Calculated properties

| formula | symmetry | method | result |
|---|---|---|---|
| Mg6InSn5 | Immm | r²SCAN | modulus of rigidity 13.4 GPa; modulus of elasticity 36.9 GPa; ν 0.38; density 5.06 g/cm3; incompressibility K 50.3 GPa; elastic anisotropy (universal index) 1.5 |
| BiLi4S8Y3 | R-3m, No. 166 | r²SCAN | mean atoms-in-molecules (AIM) basin volume for Li 4.0 Å3; mean atoms-in-molecules (AIM) basin volume for Y 14.2 Å3; mean atoms-in-molecules (AIM) basin volume for Bi 20.6 Å3; mean atoms-in-molecules (AIM) basin volume for S 31.6 Å3 |
| Ag3In2Zn | C2/c, No. 15 | r²SCAN | elastic tensor component C11 111 GPa; elastic tensor component C12 55.7 GPa; elastic tensor component C13 59.5 GPa; elastic tensor component C22 106 GPa; elastic tensor component C23 56.9 GPa; elastic tensor component C33 128 GPa |
| Sc2SnC | R-3m | r²SCAN | ε2^inter(3 eV) 13; ε2^inter(5 eV) 7.1 |